First-principles data

clean C54-TiSi2(001), surface Ti atom (bonded to H and 7 Si, and to C and Al of the adsorbate; 0.1 Å above the adsorbate-free surface's top heavy atom) beside intact adsorbed AlMe2(OiPr), coverage 0.64 per nm²; r²SCAN ΔSCF on r²SCAN+rVV10 geometries (remark: its lab check passed, but had no case like this; the thin slab distorts; the surface is metastable, as it has a lower form; its calibration, in a metal, may not carry over; a bond of the surface opens); Ti 2p3/2 BE (vs. EF, one-point calibration to experiment) 453.91 eV
Al(N(CH3)2)2Cl* on IrAl(110) with mixed Al/Ir termination; rev-vdW-DF2 (remark: this method missed its lab check on binding energies); ΔG_ads (harmonic approximation, 200 °C, 10 Pa) -1.38 eV; ΔG_ads (harmonic approximation, 300 °C, 10 Pa) -1.06 eV; ΔG_ads (harmonic approximation, 400 °C, 10 Pa) -0.74 eV
Pt-doped stepped Ir(211) (one dopant atom on the Ir site 0.7 Å below the surface); r²SCAN+rVV10 on rescaled rev-vdW-DF2 geometries (remark: the same calculation in rev-vdW-DF2 missed its lab check on pure metals); substitution energy of Pt for Ir relative to bulk Pt and bulk Ir -0.19 eV; segregation energy ΔE_seg referenced to a like site 4.6 Å beneath the surface (negative values favour this site) -0.46 eV
C–Pd pair (neutral atoms, isolated), lowest electronic state found, positive if the Pd end is positive; scalar-relativistic r²SCAN; dipole moment at R = 1 Å -2.90 D; dipole moment at R = 1.1 Å -2.20 D; dipole moment at R = 1.2 Å -1.48 D; dipole moment at R = 1.3 Å -0.77 D; dipole moment at R = 1.4 Å -0.10 D; dipole moment at R = 1.5 Å 0.51 D
amorphous SiO2 surface bearing 4.1 OH groups per nm², reaction O-H* + SiMe3(NMe2) → O-SiMe3* + HNMe2 (SiMe3(NMe2) = (dimethylamino)trimethylsilane), 1.45 nm² cell; r²SCAN+rVV10 (remark: not checked against measurements; one patch of a glass that a learned potential made; the slab has a lower form); final-state energy with products adsorbed, relative to reactants at infinite separation -1.47 eV; reaction energy including product desorption, relative to the separated reactants -0.95 eV; reaction energy including product desorption, relative to the separated reactants, with the surface annealed -1.05 eV; energy of desorption of the volatile product 0.52 eV
gaseous ZnEt(SiMe3), name: ethyl(trimethylsilyl)zinc; ωB97M-V//ωB97X-D3(BJ) (remark: the ion is at best metastable); RMS orbital radius of the additional electron in the relaxed negative ion 2.7 angstrom
hydrogen-terminated silicon (111) with one hydrogen atom on every surface atom, band of the antisymmetric Mo-O stretch of O bonded to Mo (one mode per cell) at the reacting site after the step Si-H* + MoO2Cl2 → Si-MoO2Cl* + HCl, 1.2 nm² cell; GGA-PBEsol (remark: not checked against measurements; the product may have lower forms); infrared intensity per cell for polarization perpendicular to the surface 0.0 km/mol
amorphous InGaZnO4 (a-InGaZnO4), O atom (bonded to 1 In and 2 Ga; 2.78 Å from the defect) at an O vacancy holding one H (charge +1; as H on metal; the missing O was bonded to 2 Ga and 1 Zn; nearest metals Ga at 1.8 Å, Zn at 1.8 Å, Ga at 2.9 Å, Zn at 3.8 Å and Ga at 3.9 Å); r²SCAN (remark: such values missed their lab check; a learned potential made the glass); NQCC C_Q for ¹⁷O 6.47 MHz; η (EFG) 0.17